monoclinic ZrO2 in P21/c, Pt on Zr's site, charge +1, spin 1/2, about C1 symmetry, nucleus: Pt with 6 O at 1.93 to 2.10 Å, part of the defect, 1.93 Å from the atom with the most spin; PBEsol on HSE06 geometries; site spin magnetisation (Voronoi-cell integration): 0.332 electrons
c-Si, complex of substitutional platinum and substitutional antimony, charge 0, spin 1/2, about Cs symmetry, nucleus: Pt with 3 Si at 2.30 to 2.33 Å and 1 Sb at 2.55 Å, part of the defect and with the most spin; r2SCAN on HSE06 geometries; site spin magnetisation (Voronoi-cell integration): 0.219 electrons